Computed values

ZrNbSn2Te2Se6 [Pm, #6] by LDA (remark: doubtful: it includes the strain energy of another functional's geometry) -> formation energy referenced to the Pm phases of ZrNbSn2Te8 and ZrNbSn2Se8 4.777 meV atom⁻¹